Calculated properties

DFT-r2SCAN gives S at the W Σ3 (112) symmetric tilt GB with [1-10] tilt axis (bcc) (areal solute density 1/0.74 nm⁻²) (remark: this method missed its lab check) a minimum segregation energy over all sites, relative to a substitutional site in bulk W (negative if bound) of -0.74 eV.